Computed values

In2AlP2Sb (Imm2)
functional: PBE0
calculated bandgap: 1.8 eV

ZrO2 (Pbcn), +4.5% shear strain between [100] and [001]
functional: GGA-PBE
calculated bandgap: 3.7 eV
expt.: unstrained ZrO2 (phase not stated): band gap = 5.8 eV